Calculated properties

| compound | symmetry | theory | calculated band gap [eV] |
|---|---|---|---|
| W5Co | Cmmm | PBEsol | 0.00 |